DFT results

Compound  Space group  Method  Mean atomic volume [Å³ per atom]
Na₅AuI₄  I4/mmm, no. 139  r²SCAN  32.4